hydrogen interstitial in melt-quenched amorphous InGaZnO4 (270 K/ps), structure 6, 168 atoms per cell
functional: r²SCAN + transition-state theory
remark: a learned potential made the glass; not checked against measurements
isotope ratio of diffusion coefficients D_H/D_D at T = 100 °C: 2.0
isotope ratio of diffusion coefficients D_H/D_D at T = 200 °C: 1.7
isotope ratio of diffusion coefficients D_H/D_D at T = 300 °C: 1.6
isotope ratio of diffusion coefficients D_H/D_D at T = 400 °C: 1.5